Calculated properties

Calculations on HCOOH on EtCp-precovered Ru(101̄5) (1.8 EtCp/nm²) (surface cell area 1.69 nm²) with rev-vdW-DF2 (remark: this method missed its lab check on clean surfaces; an adsorbed state may be short-lived) yield an adsorption energy (negative if bound) of -1.32 eV.